formula, symmetry, method, result
Ir2RuZr3, "Cmmm, no. 65", r2SCAN, Re(ε) at 633 nm 2.7; imaginary part of the dielectric function at 633 nm 24
HfRhIrAl, I-4m2, r2SCAN, lightness (L*) 75; redness (a*) 4; color parameter b* 7; C*_ab 8